First-principles data

With rev-vdW-DF2, we obtain for the reaction CH2NH* → CH2N* + H* on Al-terminated NiAl(100) a d(N–H) at the transition state for the bond being cleaved of 1.60 Å, a magnitude of the imaginary frequency at the transition state in the rigid-slab approximation of 1423 cm^-1, a net Bader charge of the adsorbate at the transition state of -2.10 e and a ΔZPE‡ (forward) of -0.23 eV.